{"compound": "tetragonal LuLiCl₄", "space_group": "I4₁/a", "method": "GGA-PBEsol", "formation energy per atom [eV/atom]": -2.10}
{"compound": "trigonal PtIrBaS₆", "space_group": "P312", "method": "LDA", "remark": "doubtful: it includes the strain energy of another functional's geometry", "formation energy per atom [eV/atom]": -0.61}
{"compound": "1T-germanium(IV) sulfide", "method": "r²SCAN+D3(BJ)", "formation energy per atom [eV/atom]": -0.35, "expt.": "GeS2 (phase not stated): formation enthalpy -125.4 kJ/mol (298 K)"}
{"compound": "Hf7ZrC2N2", "space_group": "Pmm2", "method": "HSE", "remark": "doubtful: it includes the strain energy of another functional's geometry", "formation energy per atom [eV/atom]": -1.05}
{"compound": "rhombohedral MgPb₃Se₄", "space_group": "R3̄m", "method": "PET-OMAD-S (machine-learned potential)", "formation energy per atom [eV/atom]": -0.69}
{"compound": "triclinic PbIn₂HgI₃Cl", "space_group": "P1", "system": "P1 order with 40% unlike pairs", "method": "WC", "remark": "doubtful: it includes the strain energy of another functional's geometry", "formation energy per atom [eV/atom]": -0.66}
{"compound": "Ge2Se5", "space_group": "C2/m", "method": "BLYP", "remark": "doubtful: it includes the strain energy of another functional's geometry", "formation energy per atom [eV/atom]": -0.01}
{"compound": "Mg4STe3", "space_group": "P3m1", "method": "GGA-PBEsol", "formation energy per atom [eV/atom]": -0.93}
{"compound": "SrCo3O4", "space_group": "Cmmm", "method": "r²SCAN", "formation energy per atom [eV/atom]": -1.43}
{"compound": "HMnOI", "space_group": "Cmc21", "method": "SOGGA11", "remark": "doubtful: it includes the strain energy of another functional's geometry", "formation energy per atom [eV/atom]": -0.61}
{"compound": "NiGaSn2O6", "space_group": "R3", "method": "GGA-PBEsol", "formation energy per atom [eV/atom]": -1.47}
{"compound": "rhombohedral Mn₂CuIO₆", "space_group": "R3", "method": "r²SCAN", "formation energy per atom [eV/atom]": -1.08}
{"compound": "orthorhombic CuNiLa₂Si₄", "space_group": "Amm2", "method": "MS-B86bl", "remark": "doubtful: it includes the strain energy of another functional's geometry", "formation energy per atom [eV/atom]": -0.70}
{"compound": "LaSb", "space_group": "F-43m", "method": "PET-OMat-S (machine-learned potential)", "formation energy per atom [eV/atom]": -0.73, "expt.": "LaSb (NaCl type, Fm-3m): formation enthalpy -70.8 kcal/mol"}
{"compound": "zircon-type lutetium vanadate", "method": "MS-PBEl", "formation energy per atom [eV/atom]": -2.93}
{"compound": "Re3Si", "space_group": "Fm-3m", "method": "revTPSS", "formation energy per atom [eV/atom]": 0.08, "expt.": "Re3Si (phase not stated): formation enthalpy -51.7 kJ/mol (298 K)"}
{"compound": "orthorhombic Ga₂S₂Te", "space_group": "Immm", "method": "LDA", "remark": "doubtful: it includes the strain energy of another functional's geometry", "formation energy per atom [eV/atom]": -0.40}
{"compound": "cubic TlSc₃", "space_group": "Pm3̄m", "method": "MACE-MPA-0 (machine-learned potential)", "formation energy per atom [eV/atom]": -0.20}
{"compound": "Si4CSn2Ge", "space_group": "P1", "method": "optPBE-vdW", "remark": "doubtful: it includes the strain energy of another functional's geometry", "formation energy per atom [eV/atom]": 0.35}
{"compound": "orthorhombic iron distannide (FeSn₂)", "space_group": "Fddd", "method": "r²SCAN", "formation energy per atom [eV/atom]": 0.15}
{"compound": "Zn2Cd2S2SeTe", "space_group": "Ama2", "method": "PET-OMat-S (machine-learned potential)", "formation energy per atom [eV/atom]": -0.60}
{"compound": "monoclinic ordered Hf₀.₅Ti₀.₅NbSi₄", "space_group": "P2", "method": "r²SCAN", "formation energy per atom [eV/atom]": -0.50}
{"compound": "Ni2CoAl3", "space_group": "P4/mmm", "method": "r²SCAN", "remark": "doubtful: it includes the strain energy of another functional's geometry", "formation energy per atom [eV/atom]": -0.62}
{"compound": "tetragonal CuMgBa", "space_group": "P4/nmm", "method": "HSE", "remark": "doubtful: it includes the strain energy of another functional's geometry", "formation energy per atom [eV/atom]": -0.04}
{"compound": "NaH2PO4", "space_group": "Fdd2", "method": "r²SCAN", "formation energy per atom [eV/atom]": -1.96, "expt.": "NaH2PO4 (P21/c): formation enthalpy -1536.8 kJ/mol (298 K)"}
{"compound": "trigonal ordered Mg₀.₅Hg₀.₅S₀.₂₅Te₀.₇₅", "space_group": "P3m1", "method": "MACE-MPA-0+D3(BJ) (machine-learned potential)", "formation energy per atom [eV/atom]": -0.49}
{"compound": "tetragonal TiZnCu₂Se₄", "space_group": "I4̄2m", "method": "vdW-DF-cx", "formation energy per atom [eV/atom]": -0.49}
{"compound": "monoclinic silicon dioxide (SiO₂)", "space_group": "C2/m", "method": "GGA-PBEsol", "formation energy per atom [eV/atom]": -2.77, "expt.": "SiO2 (low quartz (α-quartz), P3121): formation enthalpy -910.9 kJ/mol, or -3.147 eV/atom (298 K)"}
{"compound": "tetragonal CoFe₆Si₇", "space_group": "P4/mmm", "method": "GGA-PBEsol", "formation energy per atom [eV/atom]": -0.62}
{"compound": "cubic Cu₂LiF₄", "space_group": "Fd3̄m", "method": "r²SCAN", "formation energy per atom [eV/atom]": -1.98}
{"compound": "trigonal ordered Mg₀.₂Hg₀.₈S", "space_group": "P3m1", "system": "P3m1 order with 10% unlike pairs", "method": "GGA-PBEsol", "remark": "doubtful: two programs disagree under PBEsol", "formation energy per atom [eV/atom]": -0.42}
{"compound": "trigonal Sn₃MoS₂Se₆", "space_group": "P3m1", "method": "r²SCAN-L", "remark": "doubtful: it includes the strain energy of another functional's geometry", "formation energy per atom [eV/atom]": -0.39}